formula & symmetry & functional & result \\
\hline
YAuAl & Pnma, No. 62 & r2SCAN meta-GGA & density 8.362 g/cm³; mean distance to the nearest neighbour 2.752 Å; lattice constant a 7.183 Å; lattice constant b 4.466 Å; lattice constant c 7.747 Å; mean distance from Y to its 16 nearest neighbours 3.332 Å \\
Cu2CdSiTe3S & Pc & HSE06 hybrid DFT & density 5.484 g/cm³; mean distance to the nearest neighbour 2.399 Å; lattice constant a 6.899 Å; lattice constant b 7.166 Å; lattice constant c 10.76 Å; β of the conventional cell 129.0 ° \\